Simulation summary

1. B3FN2O [No. 4]: the Bethe-Salpeter equation (on r²SCAN's bands) BSE binding energy of the lowest singlet exciton 1.314 eV, E(S1) − E(T1) 200.7 meV, f_osc (first bright exciton, optimal polarization) 0.8 per nm³, total oscillator strength of the lowest bright exciton 0.28 per nm³, offset above S1 of the lowest singlet exciton that is not optically dark 0.000 meV, energy of the first bright exciton relative to the lowest singlet exciton 5 meV